[HSE06] Ga dangling bond (backed by two As and one O) with Ge in place of the Ga near the interface of Al2O3 on cation-terminated In0.5Ga0.5As(001), 0.4 Å into In₀.₅Ga₀.₅As from interface 1 (cation-terminated top (001) face of In₀.₅Ga₀.₅As, in contact with Al₂O₃) (remark: one site in one model; a hybrid's energy for a metal is a doubtful reference; not checked against measurements): passivation reaction energy (negative if exothermic) exchanging atoms with Ge and α-Ga (Fermi level at mid-gap of In0.5Ga0.5As) = 0.73 eV